Q: What does DD-r2SCAN give for a vacancy of N next to a vacancy of Si in β-Si3N4 (P63/m) (in its lowest form at each charge) (remark: not checked against measurements)?
A: The defect relaxation volume for q = 0 is 5.9 Å³.

Q: What does PBEsol ΔSCF on r2SCAN+rVV10 geometries give for a surface Ru atom (bonded to 6 Al and 4 Ru, and to I of the adsorbate; 0.1 Å above the adsorbate-free surface's top heavy atom; one of 2 alike) beside intact adsorbed HI on clean RuAl(110) slab (surface concentration Γ = 1.00 nm⁻²) (remark: its lab check passed, but had no case like this; its calibration, in a metal, may not carry over; at best metastable, as a reacted form is lower)?
A: The Ru 3d5/2 XPS peak position on a Fermi-referenced binding-energy scale calibrated with one measured line is 278.66 eV.

Task: estimate the r2SCAN+rVV10//rev-vdW-DF2 result for the reaction C6H6* → cyclo[CCHCHCHCHCH]* + H* on Si-terminated C54-TiSi2(111) precovered with 18.4 Si per nm² (supercell area of 1.36 nm²) (remark: the same calculation in rev-vdW-DF2 missed its lab check on clean surfaces' barriers; the surface itself rearranges; the layer rearranges into a lower form than its reference; the layer is metastable; only an estimate, as no saddle converged).
Answer: ETS relative to the gas-phase reactant -0.11 eV

Q: What does ωB97M-V//r2SCAN+rVV10 give for the reaction O-[C4H12NSi]* + Hf(NEtMe)4 → O-Hf(NEtMe)3* + [C4H12NSi]NEtMe (Hf(NEtMe)4 = tetrakis(ethylmethylamido)hafnium) at a full inhibitor layer of bis(dimethylamino)dimethylsilane (bound by SiMe2(NMe2)2 + H* → SiC4H12N* + C2H7N; 2.1 per nm²), less one molecule per cell, on amorphous SiO2 with 4.1 OH per nm² (1.45 nm² cell) (remark: not checked against measurements; one patch of a glass that a learned potential made; the reference layer relaxed to a lower form; the slab has a lower form)?
A: The transition-state level, with the zero of energy at the separated reactants is 0.72 eV, the activation energy Ea referenced to the adsorbed state is 1.72 eV, the energy change of reaction from isolated reactants to adsorbed products is -0.98 eV and the reaction energy from the separated reactants to the separated products is -0.11 eV.

Q: What does rev-vdW-DF2 give for CH2C(ads) on TiSi(210) (Si-term., b < c < a) (remark: this method missed its lab check)?
A: The formation energy with CH4(g) and H2(g) as reference states is 2.22 eV.

Task: estimate the transition-state theory on rev-vdW-DF2//r2SCAN+rVV10 result for the reaction O-[C3H9Si]* + Hf(MeCp)2Me2 → O-Hf(MeCp)2Me* + [C3H9Si]Me (Hf(MeCp)2Me2 = dimethylbis(methylcyclopentadienyl)hafnium) at a full inhibitor layer of (dimethylamino)trimethylsilane (bound by SiMe3(NMe2) + H* → SiC3H9* + C2H7N; 2.5 per nm²), less one molecule per cell, on non-crystalline HfO2 with 6.7 surface OH groups per square nanometer (1.19 nm² periodic slab, gas held at 10 Pa) (remark: not checked against measurements; a higher saddle may lie on the way; an unconfirmed saddle; one patch of a glass that a learned potential made; with estimated vibrations).
Answer: decadic logarithm of the rate coefficient in s⁻¹ for reaction out of the adsorbed state at 250 °C -20.9

Q: What does optB88-vdW//r2SCAN+rVV10 give for the reaction HfCp(NMe2)3 → Hf(C5H5)(NMe2)2* + NMe2* (HfCp(NMe2)3 = (cyclopentadienyl)tris(dimethylamido)hafnium) at a full inhibitor layer of ethanethiol (bound by EtSH → C2H5S* + ½ H2; 6.3 per nm²), less one molecule per cell, on bare Ru(0001) surface (surface cell area 1.57 nm²) (remark: not checked against measurements; from a constrained structure, not a true saddle)?
A: The transition-state level, with the zero of energy at the separated reactants is 3.80 eV, the activation energy Ea referenced to the adsorbed state is 4.65 eV and the TS energy on the inhibited surface relative to that on the uninhibited surface, each at its best site is 5.51 eV.

Task: estimate the r2SCAN+rVV10//rev-vdW-DF2 result for the dissociation of adsorbed Al(N(CH3)2)(Cp) into adsorbed Al(Cp) and N(CH3)2 fragments on the Al/Ni-terminated NiAl(110) surface (remark: the same calculation in rev-vdW-DF2 missed its lab check).
Answer: ETS − EIS, with the adsorbed reactant as initial state 0.74 eV